Calculated properties

## BaFe₂O₄·H₂O in Cm
r²SCAN+rVV10 results
E_f: -1.84 eV atom⁻¹

## MnOF in P2₁/c
r²SCAN+rVV10 results
E_f: -2.45 eV atom⁻¹

## Cs₂MnF₅ in C2
r²SCAN+U+rVV10 results
E_f: -3.01 eV atom⁻¹

## WF₃ in Pm3̄m
PBE0 results
E_f: -2.14 eV atom⁻¹

## K₂PdI₂Br₄ in I4/mmm
r²SCAN+rVV10 results
E_f: -1.01 eV atom⁻¹

## Ni₄CoFe₄S₈ in F4̄3m
DFT (PBE) results
E_f: -0.43 eV atom⁻¹

## YMn2Si2 in I4/mmm
r2SCAN meta-GGA results
E_f: -0.63 eV atom⁻¹

## SmNi₂Ge₂ in I4/mmm
DFT (PBE) results
E_f: -0.70 eV atom⁻¹

## Mn4SeS3 in P-6m2
r2SCAN meta-GGA results
E_f: -1.04 eV atom⁻¹

## Cs₂AuAs in Cmcm
r2SCAN meta-GGA results
E_f: -0.62 eV atom⁻¹

## RbRa₂SbBr₂ in P6₃/mmc
r²SCAN+rVV10 results
E_f: -1.75 eV atom⁻¹

## aragonite CaCO₃ in Pnma
DFT (PBE) results
E_f: -2.25 eV atom⁻¹
expt.: formation enthalpy -1207 kJ/mol (BaCO3 type, 298 K)

## TlAgSe in P4/nmm
r²SCAN+rVV10 results
E_f: -0.30 eV atom⁻¹
expt.: TlAgSe (phase not stated): formation enthalpy -75.8 kJ/mol (298 K, EMF)

## KLiMn₂P₂ in P4/nmm
r2SCAN meta-GGA results
E_f: -0.73 eV atom⁻¹

## Ac₃SnSe₃ in C2
r²SCAN+rVV10 results
E_f: -1.96 eV atom⁻¹

## BaPBr in Cmcm
DFT (PBE) results
E_f: -1.41 eV atom⁻¹

## EuGaSn in P6₃/mmc
r2SCAN meta-GGA results
E_f: -0.67 eV atom⁻¹

## P₂TeO₇ in P1
r2SCAN meta-GGA results
E_f: -1.89 eV atom⁻¹
expt.: P2TeO7 (phase not stated): formation enthalpy -1925.9 kJ/mol (298 K)

## Pb2SnF6 in Cmcm
DFT (PBE) results
E_f: -2.32 eV atom⁻¹

## NaBO₂ in R3̄c
HSE06 hybrid DFT results
E_f: -2.34 eV atom⁻¹
expt.: formation enthalpy -977 kJ/mol (298 K)

## La₃Co₂Os₆B₆ in Fmmm
r2SCAN meta-GGA results
E_f: -0.34 eV atom⁻¹

## TbHO in Pnma
r2SCAN meta-GGA results
E_f: -2.51 eV atom⁻¹

## Hf₂Co₃Ni₃Si₄ in P6/mmm
r2SCAN meta-GGA results
E_f: -0.61 eV atom⁻¹

## Ca₅La₂N₁₀ in C2/m
r2SCAN meta-GGA results
E_f: -0.81 eV atom⁻¹